Simulation summary

r²SCAN predicts that HfTiV₂O₈ (Cm, No. 8) has a highest spin moment of any atom of 0.788 μ_B.
LDA gives the (110) surface of MnPtSb (F-43m) (8.8 Å film) an E_surf of 1.4 J m-2.
GGA-PBEsol gives a two-dimensional (2D) nanosheet of Sn₃H (F substituted for the outermost H atoms) (remark: doubtful: the k-points may have missed a band edge, or a crossing of bands) an electron affinity of 6.8 eV.
LDA predicts that the (1 1 1) surface plane of fluorite-type PtSn₂ (Fm3̄m, No. 225) (film thickness 15.1 Å) has a DOS within ~0.2 eV of E_F of 0.451 states/eV per atom.
r²SCAN gives vanadium substituting for titanium in TiTaC₂ (Pmmn, No. 59) (1/8 substitution) an energy of substitution of 1.3 eV.
WC predicts that the (1 1 0) surface plane of rock salt SnSe (film thickness 10.5 Å) has a WF of 4.0 eV. Experimentally, SnSe (Pnma) has a work function of 3.9 eV.
revTPSS predicts that antimony substituting for selenium in Mg₂SSe (P4̄m2, No. 115) (1/8 substitution) has a theoretical widest DOS gap near the Fermi level E_F of 1.587 eV and a theoretical HOMO-LUMO energy gap ΔE_HL of 0.000 eV.
GGA-PBE predicts that As substituting for Si in MnP-type NiSi (Pnma) (1 in 16) has a DOS within ~0.4 eV of E_F of 0.313 states/eV per atom.
HSEsol predicts that VAsBr (P3m1) has a theoretical band gap of 0.0 eV.
SevenNet-l3i5 (machine-learned potential) predicts that the (0 1 0) surface plane of CoCuAl₂ (Pmn2₁, No. 31) (film thickness 9.4 Å) has an E_surf of 1.5 J m-2.
GGA-PBE predicts that the (11-20) surface of K2HCl (R-3m) (8.6 Å film) has an E_surf of 0.2 J m-2.
HSE gives a two-dimensional (2D) nanosheet of GeSb₂Se₄ (R3m, No. 160) (1 ML) (remark: doubtful) an IP of 5.8 eV.
LDA predicts that a neutral vacancy on the bismuth sublattice in Bi₂O₂Se (I4/mmm, No. 139) (calculated in a cell of 25 atoms) (remark: doubtful: the moment doesn't fit the electron count, so bands are partly filled on this k-mesh) has a theoretical widest DOS gap near the Fermi level E_F of 1.071 eV and a theoretical HOMO-LUMO energy gap ΔE_HL of 0.000 eV.
GGA-PBEsol gives indium substituting for iridium in rutile IrO₂ (1/8 substitution) a DOS within ~0.4 eV of E_F of 0.472 states/eV per atom.
r²SCAN gives C substituting for N (site 3 of 4) in ScIn3N4 (Pm) (6.25% C) a theoretical widest DOS gap near the Fermi level E_F of 0.335 eV and a theoretical HOMO-LUMO energy gap ΔE_HL of 0.142 eV.
GGA-PBE gives CuCrAsBr (R3m, No. 160) an a-axis lattice constant of 3.709 angstrom, a c-axis lattice parameter of 20.87 angstrom, a ρ_calc of 5.416 g/cm^3, an average nearest-neighbor distance of 2.418 angstrom and a minimum nearest-neighbour distance of 2.290 angstrom.
GGA-PBEsol predicts that TiWMo₂Al₁₂ (P1̄, No. 2) has a DOS within ~0.4 eV of E_F of 0.327 states/eV per atom.
GGA-PBEsol gives the (1 0 0) surface plane of MnP-type PtGe (film thickness 11.6 Å) a WF of 4.9 eV.
PET-OMAD-S (machine-learned potential) gives GaAl₃P₂Sb₂ (R3m, No. 160) a volume per atom of 24 Å³/atom.
LDA predicts that the (010) surface of FeCo2Pt (C2/m) (7.7 Å film) has an average nearest-neighbor distance of 2.396 angstrom, a slab thickness d between the centres of the outermost atoms of 6.465 angstrom and a minimum nearest-neighbour distance of 2.324 angstrom.
r²SCAN gives neutral antisite antimony on the titanium sublattice in TiSb₂ (I4/mcm, No. 140) (calculated in a cell of 24 atoms) an average nearest-neighbor outward relaxation at the defect site of 0.107 angstrom and a maximum host-atom displacement Δr_max of 0.173 angstrom.
revPBE gives the (112̄0) surface plane of Ge₃Si (P3m1, No. 156) (H-passivated thin film, t = 12.0 Å) an IP of 4.4 eV.
HSE06@PBE predicts that the (0 1 0) surface plane of AlBN₂ (Cm, No. 8) (film thickness 5.4 Å) has a theoretical band gap of 3.3 eV.
GGA-PBE gives the (0 0 1) surface plane of CdSe (Fm3̄m, No. 225) (film thickness 17.2 Å) (remark: doubtful) a DOS within ~0.2 eV of E_F of 0.193 states/eV per atom.
rev-vdW-DF2 gives Ni₂SbPS₆ (P31m, No. 157) an a-axis lattice constant of 5.934 angstrom, a c-axis lattice parameter of 6.227 angstrom, a ρ_calc of 4.044 g/cm^3, an average nearest-neighbor distance of 2.228 angstrom and a mean layer spacing of 6.227 angstrom.
rSCAN gives the (11-20) surface of CsLuS2 (P63/mmc) (9.9 Å film) a theoretical minimum direct energy gap of 2.521 eV.
GGA-PBEsol gives a neutral vacancy on the tin sublattice (site 1 of 2) in Sn₃GeO₈ (Immm, No. 71) (calculated in a cell of 24 atoms) a net μ_spin per cell of 3.999 μ_B and a highest spin moment of any atom of 0.378 μ_B.
GGA-PBE predicts that a (001) slab of NiGe (~9 Å thick, outermost Ge replaced by Si) has a WF of 4.4 eV.
LDA gives a neutral vacancy on the nitrogen sublattice (site 1 of 2) in β-NaFeO2-type MgSiN₂ (32-atom simulation cell, with respect to the elemental phases) (remark: doubtful: it includes the strain energy of another functional's geometry) an E_form of 6.4 eV.
r²SCAN gives the (010) surface of beta-AuSe (C2/m) (5.6 Å film) (remark: doubtful: it includes the strain energy of another functional's geometry) an E_surf of 0.8 J m-2.
r²SCAN predicts that the (1 0 0) surface plane of YRh₂Si₂ (I4/mmm, No. 139) (film thickness 6.0 Å) has a DOS within ~0.2 eV of E_F of 0.545 states/eV per atom.
PBE+rVV10L gives the (100) surface of D022 VPd3 (I4/mmm) (5.7 Å film) a net magnetic moment μ of 0.4 μ_B/atom.